{"formula": "Hf3Zr3N8", "sg": "R3, no. 146", "xc": "r2SCAN+rVV10", "average volume per atom [Å³/atom]": 10.8}
{"formula": "Rb2CuSb", "sg": "Cmcm, no. 63", "case": "temperature: 300, doping: 18", "xc": "scattering in proportion to the density of states in r2SCAN with spin-orbit coupling", "Seebeck coefficient α (n-type, carrier concentration 10¹⁸/cm³, 300 K, τ(E) ∝ 1/DOS(E)) [μV K⁻¹]": -351, "Seebeck coefficient at 300 K and a hole concentration of 10¹⁸ cm⁻³ with a scattering rate proportional to the density of states [μV K⁻¹]": 589}
{"formula": "K2NiPt2S4", "sg": "Fmmm", "xc": "r2SCAN", "ε_elec from r2SCAN": 6.31}
{"formula": "Li2B2O3F2", "sg": "Ccc2, no. 37", "xc": "r2SCAN", "volumetric mass density [g/cm^3]": 2.39, "energy above the convex hull of competing phases [meV atom⁻¹]": 76, "cohesive energy per atom [eV/atom]": 5.62}
{"formula": "Lu4AgCu3O12", "sg": "Pm", "xc": "r2SCAN", "average volume per atom [Å³/atom]": 11.8}
{"formula": "CsInTe3", "sg": "P21/c", "xc": "r2SCAN+rVV10", "volumetric mass density [g/cm^3]": 5.01, "energy above the convex hull of competing phases [meV atom⁻¹]": 30, "cohesive energy per atom [eV/atom]": 2.89}
{"formula": "AcSI", "sg": "R-3m, no. 166", "case": "start: r²SCAN", "xc": "G0W0@r2SCAN", "lowest direct Eg^QP (G0W0 from r2SCAN) [eV]": 4.97, "smallest vertical gap minus band gap by single-shot GW on r2SCAN orbitals [eV]": 0.12}
{"formula": "PbMg2Cl6", "sg": "P-31m, no. 162", "xc": "r2SCAN+rVV10", "average volume per atom [Å³/atom]": 25.4}